Computed values

- Ba₂CaAg₂ (#127): r2SCAN meta-GGA principal EFG component V_zz at the Ba site -3.85 ×10²¹ V/m², asymmetry parameter η of the Ba EFG tensor 0.45, size of the Ba NMR quadrupolar coupling C_Q 22.0 MHz, highest NQR transition frequency for Ba 11.3 MHz, principal EFG component V_zz at the Ca site 0.44 ×10²¹ V/m², asymmetry parameter η of the Ca EFG tensor 0.00
- Ta₃TeI₄Br₃ (#156): r2SCAN+rVV10 principal EFG component V_zz at the Ta site -18.0 ×10²¹ V/m², asymmetry parameter η of the Ta EFG tensor 0.13, size of the Ta NMR quadrupolar coupling C_Q 1382 MHz, highest NQR transition frequency for Ta 296 MHz, principal EFG component V_zz at the Te site -0.61 ×10²¹ V/m², asymmetry parameter η of the Te EFG tensor 0.00
- Sc₃RhIn₃Ge₂ (#189): r2SCAN meta-GGA principal EFG component V_zz at the In site -13.7 ×10²¹ V/m², asymmetry parameter η of the In EFG tensor 0.42, size of the In NMR quadrupolar coupling C_Q 256 MHz, highest NQR transition frequency for In 42.1 MHz, principal EFG component V_zz at the Ge site -7.14 ×10²¹ V/m², asymmetry parameter η of the Ge EFG tensor 0.00
- Li4Yb3Ge2N6 (C2/m): r2SCAN meta-GGA principal EFG component V_zz at the Li site 0.19 ×10²¹ V/m², asymmetry parameter η of the Li EFG tensor 0.16, size of the Li NMR quadrupolar coupling C_Q 0.185 MHz, highest NQR transition frequency for Li 0.093 MHz, principal EFG component V_zz at the Ge site -10.9 ×10²¹ V/m², asymmetry parameter η of the Ge EFG tensor 0.92
- K₂HgSnTe₂Se₂ (#42): r2SCAN+rVV10 principal EFG component V_zz at the K site 1.35 ×10²¹ V/m², asymmetry parameter η of the K EFG tensor 0.53, size of the K NMR quadrupolar coupling C_Q 1.97 MHz, highest NQR transition frequency for K 1.03 MHz, principal EFG component V_zz at the Sn site 2.76 ×10²¹ V/m², asymmetry parameter η of the Sn EFG tensor 0.54
- Th₂Rh₆B (#225): r2SCAN meta-GGA principal EFG component V_zz at the Th site 0.00 ×10²¹ V/m², principal EFG component V_zz at the Rh site -5.98 ×10²¹ V/m², asymmetry parameter η of the Rh EFG tensor 0.00, principal EFG component V_zz at the B site 0.00 ×10²¹ V/m²
- LaAu₃Al₃ (#59): r2SCAN meta-GGA principal EFG component V_zz at the La site -5.65 ×10²¹ V/m², asymmetry parameter η of the La EFG tensor 0.24, size of the La NMR quadrupolar coupling C_Q 28.1 MHz, highest NQR transition frequency for La 5.99 MHz
- La2Ni4PtAs3 (P-4m2): r2SCAN meta-GGA principal EFG component V_zz at the La site 1.36 ×10²¹ V/m², asymmetry parameter η of the La EFG tensor 0.17, size of the La NMR quadrupolar coupling C_Q 6.78 MHz, highest NQR transition frequency for La 1.45 MHz
- τ-MnAl: r2SCAN meta-GGA principal EFG component V_zz at the Mn site 5.13 ×10²¹ V/m², asymmetry parameter η of the Mn EFG tensor 0.00, size of the Mn NMR quadrupolar coupling C_Q 40.9 MHz, highest NQR transition frequency for Mn 12.3 MHz, principal EFG component V_zz at the Al site -0.78 ×10²¹ V/m², asymmetry parameter η of the Al EFG tensor 0.00
- Ni₁₂ZnGe₃ (#123): r2SCAN meta-GGA principal EFG component V_zz at the Zn site 0.33 ×10²¹ V/m², asymmetry parameter η of the Zn EFG tensor 0.00, size of the Zn NMR quadrupolar coupling C_Q 0.969 MHz, highest NQR transition frequency for Zn 0.291 MHz
- TlVO₂(TeO₃) (#33): r2SCAN meta-GGA principal EFG component V_zz at the Te site -50.1 ×10²¹ V/m², asymmetry parameter η of the Te EFG tensor 0.18
- Ba3CrPu2O9 (P3m1): r2SCAN+U principal EFG component V_zz at the Cr site 0.083 ×10²¹ V/m², asymmetry parameter η of the Cr EFG tensor 0.00, size of the Cr NMR quadrupolar coupling C_Q 0.302 MHz, highest NQR transition frequency for Cr 0.151 MHz
- NdAsO4 (P21/c): r2SCAN meta-GGA principal EFG component V_zz at the As site -3.74 ×10²¹ V/m², asymmetry parameter η of the As EFG tensor 0.50, size of the As NMR quadrupolar coupling C_Q 28.1 MHz, highest NQR transition frequency for As 14.6 MHz
- MoCoB₃ (#63): r2SCAN meta-GGA principal EFG component V_zz at the Mo site 3.81 ×10²¹ V/m², asymmetry parameter η of the Mo EFG tensor 0.32, size of the Mo NMR quadrupolar coupling C_Q 2.03 MHz, highest NQR transition frequency for Mo 0.596 MHz, principal EFG component V_zz at the Co site 3.35 ×10²¹ V/m², asymmetry parameter η of the Co EFG tensor 0.07
- CaYPt₂P₂ (#164): r2SCAN meta-GGA principal EFG component V_zz at the P site -3.74 ×10²¹ V/m², asymmetry parameter η of the P EFG tensor 0.00
- LaAuSbS (#166): r2SCAN+rVV10 principal EFG component V_zz at the La site 1.88 ×10²¹ V/m², asymmetry parameter η of the La EFG tensor 0.00, size of the La NMR quadrupolar coupling C_Q 9.37 MHz, highest NQR transition frequency for La 2.01 MHz, principal EFG component V_zz at the Sb site 19.0 ×10²¹ V/m², asymmetry parameter η of the Sb EFG tensor 0.00
- KSbCl₄ (#15): r2SCAN+rVV10 principal EFG component V_zz at the K site 0.99 ×10²¹ V/m², asymmetry parameter η of the K EFG tensor 0.99, size of the K NMR quadrupolar coupling C_Q 1.44 MHz, highest NQR transition frequency for K 0.829 MHz, principal EFG component V_zz at the Sb site -18.5 ×10²¹ V/m², asymmetry parameter η of the Sb EFG tensor 0.21
- MnRh3S4 (P-43m): r2SCAN meta-GGA principal EFG component V_zz at the Mn site 0.08 ×10²¹ V/m², asymmetry parameter η of the Mn EFG tensor 0.00, size of the Mn NMR quadrupolar coupling C_Q 0.607 MHz, highest NQR transition frequency for Mn 0.182 MHz, principal EFG component V_zz at the Rh site -3.24 ×10²¹ V/m², asymmetry parameter η of the Rh EFG tensor 0.31
- BaSrRuO₄ (#107): r2SCAN meta-GGA principal EFG component V_zz at the Ba site -2.24 ×10²¹ V/m², asymmetry parameter η of the Ba EFG tensor 0.00, size of the Ba NMR quadrupolar coupling C_Q 12.8 MHz, highest NQR transition frequency for Ba 6.38 MHz, principal EFG component V_zz at the Sr site -1.69 ×10²¹ V/m², asymmetry parameter η of the Sr EFG tensor 0.00
- Ho₅Au₂Bi (#140): r2SCAN meta-GGA principal EFG component V_zz at the Bi site -14.3 ×10²¹ V/m², asymmetry parameter η of the Bi EFG tensor 0.00, size of the Bi NMR quadrupolar coupling C_Q 146 MHz, highest NQR transition frequency for Bi 24.4 MHz
- Hf₂Zr₆Fe (#189): r2SCAN meta-GGA principal EFG component V_zz at the Hf site -5.15 ×10²¹ V/m², asymmetry parameter η of the Hf EFG tensor 0.07, size of the Hf NMR quadrupolar coupling C_Q 420 MHz, highest NQR transition frequency for Hf 89.9 MHz, principal EFG component V_zz at the Fe site 6.95 ×10²¹ V/m², asymmetry parameter η of the Fe EFG tensor 0.01
- Ti₂Ta₂Mo₃ (#12): r2SCAN meta-GGA principal EFG component V_zz at the Ti site -0.87 ×10²¹ V/m², asymmetry parameter η of the Ti EFG tensor 0.12, size of the Ti NMR quadrupolar coupling C_Q 5.17 MHz, highest NQR transition frequency for Ti 1.11 MHz, principal EFG component V_zz at the Ta site -3.96 ×10²¹ V/m², asymmetry parameter η of the Ta EFG tensor 0.44
- KBaMnO₄ (#62): r2SCAN+U principal EFG component V_zz at the K site 0.90 ×10²¹ V/m², asymmetry parameter η of the K EFG tensor 0.60, size of the K NMR quadrupolar coupling C_Q 1.31 MHz, highest NQR transition frequency for K 0.693 MHz, principal EFG component V_zz at the Ba site -10.3 ×10²¹ V/m², asymmetry parameter η of the Ba EFG tensor 0.73
- MnPdTeO6 (P-31c): r2SCAN+U principal EFG component V_zz at the O site -14.5 ×10²¹ V/m², asymmetry parameter η of the O EFG tensor 0.31, size of the O NMR quadrupolar coupling C_Q 8.95 MHz, highest NQR transition frequency for O 2.64 MHz